DFT results

* SiH<sub>4</sub> adsorbed on Mo(110) with a precoverage of 2.7 N(CH<sub>3</sub>)<sub>2</sub> nm⁻², surface cell area 1.12 nm²: rev-vdW-DF2 (remark: an adsorbed state may be short-lived; it may split as it lands) adsorbate-induced work function change 0.00 eV
* AlH<sub>3</sub>Cl on the Al-terminated (100) surface of NiAl: rev-vdW-DF2 ΔWF on adsorption, 1.0 nm² per adsorbate 0.83 eV, top harmonic vibrational frequency of the adsorbed species 1555 cm^-1
* Al(CH<sub>3</sub>)<sub>2</sub>/Al<sub>3</sub>Ti(110) (Al termination, CH<sub>3</sub> precoverage 8.6 nm⁻²), surface cell area 1.4 nm²: rev-vdW-DF2 (remark: the layer rearranges into a lower form than its reference; an adsorbed state may be short-lived; the layer is metastable) adsorbate-induced work function change 0.16 eV, top harmonic vibrational frequency of the adsorbed species 3072 cm^-1
* Ru(CH2CHCHCH2)(PhEt) adsorbed on Ru(0001) precovered with 7.5 NH per nm², 1.59 nm² cell, PhEt: ethylbenzene: rev-vdW-DF2 (remark: an adsorbate's ring lies on the surface, and has nearly left its metal; the layer has a lower arrangement that the search missed) adsorbate-induced work function change -0.03 eV
* Ta(NH<sub>2</sub>)(HI)I<sub>4</sub> adsorbed on the nitrogen-terminated (10-11) face of epsilon-phase TaN: rev-vdW-DF2 (remark: some starts fell apart, so it may be short-lived) ΔWF on adsorption, 1.12 nm² per adsorbate -0.22 eV